Simulation summary

## Ba3Ca3Bi2SbH3 in R32
B1WC results
enthalpy of mixing ΔH_mix from the P-6m2 end members BaCaBiH and BaCaSbH: 0.471 meV per atom

## Ba3Ca3BiSb2H3 in R32
B1WC results
enthalpy of mixing ΔH_mix from the P-6m2 end members BaCaBiH and BaCaSbH: 0.452 meV per atom